| Compound | Space group | System | Theory | Remark | Result |
|---|---|---|---|---|---|
| rhombohedral Bi3S4 | No. 166 | - | r2SCAN+rVV10 | - | single-layer strain on separation from the parent crystal -0.3 %; repeat distance per layer in the bulk 12.12 Å; distance of closest approach between atoms of different layers 3.61 Å |
| SrPtCuGa2 | P4/nmm | (100) surface, ending in SrPtCuGa2 over SrPtCuGa2 | DFT-r2SCAN | - | perpendicular relaxation of the outermost strontium atoms away from the slab's central plane -0.06 Å; perpendicular relaxation of the outermost platinum atoms away from the slab's central plane -0.12 Å; perpendicular relaxation of the outermost copper atoms away from the slab's central plane -0.25 Å |
| triclinic barium hexafluoroarsenate (Ba(AsF6)2) | No. 1 | missing fluorine atom (v_F), site 1a at 0.89 0.35 0.21 | DD-RSH-CAM | - | (+/0) thermodynamic transition level above the valence band edge 8.09 eV; (+/0) thermodynamic transition level below the conduction band edge 4.98 eV; (0/-) thermodynamic transition level above the valence band edge 8.59 eV; (0/-) thermodynamic transition level below the conduction band edge 4.47 eV |
| orthorhombic HgSe2Zn | No. 33 | (010) surface plane, Se termination above HgZn, from the bulk band edges | r2SCAN+rVV10 | - | IP 5.63 eV |
| Ba2Mg(BO3)2 | R-3m | K on Ba's site | r2SCAN with HSE06 band edges | further charges may be stable | (0/-) thermodynamic transition level above the valence band edge 0.93 eV; (0/-) thermodynamic transition level below the conduction band edge 5.67 eV |
| Mg2SnSiP4 | I-4 | (110) surface, ending in MgSiP2 over P, from the bulk band edges | DFT-r2SCAN | - | IP 5.81 eV |
| chalcopyrite zinc tin phosphide | - | neutral missing phosphorus atom (v_P), P-rich | DFT-r2SCAN | - | energy of formation with atoms fixed at their unrelaxed positions 2.67 eV; ΔM_net 1 μ_B |
| Ba2CdB6O12 | R-3 | (10-11) surface, ending in O over O | DFT-r2SCAN | - | perpendicular relaxation of the outermost oxygen atoms away from the slab's central plane -1.03 Å |